{"compound": "Ni2Al3", "space_group": "P-3m1", "system": "Cd migration by the vacancy mechanism, starting from Cd on Ni's site and a vacancy of Ni, whose lowest pair has Cd moved to Al's site", "method": "RPBE on r2SCAN geometries", "remark": "not checked against measurements; the host rearranges differently round the pair and the lone vacancy", "binding energy of the solute–vacancy pair (positive values mean binding) [eV]": 0.39}
{"compound": "GaAl7N8", "space_group": "Cm, No. 8", "system": "substitutional C impurity at the N site, ordered alloy, substitution at a 2a site surrounded by 3 aluminum and 1 gallium atoms, on average 1.91 Å away", "method": "DFT-HSE06", "nearest-neighbour distance d_NN of C (neighbour: N), charge +3 [angstrom]": 1.18, "C off-site displacement, q = +3 [angstrom]": 2.27}